* ZnAlSbTe (R3m): r²SCAN+rVV10 shifted to the HSE06 gap refractive index at long wavelengths 2.93, electronic permittivity 8.58, refractive index at 589 nm 3.31, birefringence at long wavelengths 0.028, birefringence at 589 nm 0.064, onset of direct absorption at 1 per μm 2.36 eV